{"formula": "GdMgAu2", "sg": "Fm-3m", "xc": "PBE, from the elastic constants", "longitudinal elastic wave velocity of the polycrystalline aggregate [km/s]": 2.89, "polycrystalline transverse sound velocity [km/s]": 0.99, "elastic Debye temperature [K]": 118}
{"formula": "VFe3", "sg": "P4/mmm", "xc": "r2SCAN, from the elastic constants", "longitudinal elastic wave velocity of the polycrystalline aggregate [km/s]": 6.01, "polycrystalline transverse sound velocity [km/s]": 3.45, "elastic Debye temperature [K]": 495}
{"formula": "UMoB4", "sg": "Pbam", "xc": "r2SCAN, from the elastic constants", "longitudinal elastic wave velocity of the polycrystalline aggregate [km/s]": 7.06, "polycrystalline transverse sound velocity [km/s]": 4.48, "elastic Debye temperature [K]": 666}
{"formula": "Mg8O7(OH)2", "sg": "C2/m", "xc": "r2SCAN+rVV10, from the elastic constants", "longitudinal elastic wave velocity of the polycrystalline aggregate [km/s]": 9.02, "polycrystalline transverse sound velocity [km/s]": 5.41, "elastic Debye temperature [K]": 857}
{"formula": "chalcopyrite CuGaSe2", "xc": "r2SCAN, from the elastic constants", "longitudinal elastic wave velocity of the polycrystalline aggregate [km/s]": 4.51, "polycrystalline transverse sound velocity [km/s]": 2.41, "elastic Debye temperature [K]": 284, "measured": "Debye temperature = 275 K (chalcopyrite)"}
{"formula": "Cs2KAs", "sg": "P63/mmc", "xc": "r2SCAN+rVV10, from the elastic constants", "longitudinal elastic wave velocity of the polycrystalline aggregate [km/s]": 2.50, "polycrystalline transverse sound velocity [km/s]": 1.38, "elastic Debye temperature [K]": 131}
{"formula": "Ti4RuSi3", "sg": "I4/mcm", "xc": "r2SCAN, from the elastic constants", "longitudinal elastic wave velocity of the polycrystalline aggregate [km/s]": 8.10, "polycrystalline transverse sound velocity [km/s]": 4.93, "elastic Debye temperature [K]": 660}
{"formula": "RbPaS3", "sg": "Pm-3m", "xc": "r2SCAN, from the elastic constants", "longitudinal elastic wave velocity of the polycrystalline aggregate [km/s]": 4.88, "polycrystalline transverse sound velocity [km/s]": 2.67, "elastic Debye temperature [K]": 279}
{"formula": "kesterite Cu2ZnSiS4", "sg": "I-4", "xc": "r2SCAN, from the elastic constants", "longitudinal elastic wave velocity of the polycrystalline aggregate [km/s]": 5.86, "polycrystalline transverse sound velocity [km/s]": 3.10, "elastic Debye temperature [K]": 390}
{"formula": "EuTiNb2N4", "sg": "P-3m1", "xc": "r2SCAN, from the elastic constants", "longitudinal elastic wave velocity of the polycrystalline aggregate [km/s]": 7.62, "polycrystalline transverse sound velocity [km/s]": 4.44, "elastic Debye temperature [K]": 651}